First-principles data

formula	symmetry	theory	result
cesium copper fluoride Cs4Cu3F10	#5	r2SCAN and HSE06	elastic constant (C44) 13.2 GPa; elastic constant (C55) 18.1 GPa; elastic constant (C66) 12.1 GPa; elastic constant (C15) 0.7 GPa; elastic constant (C25) 2.5 GPa; elastic constant (C35) 7.5 GPa
orthorhombic Li3FeF6	-	r2SCAN+U and HSE06	elastic constant (C44) 38.4 GPa; elastic constant (C55) 27.9 GPa; elastic constant (C66) 31.2 GPa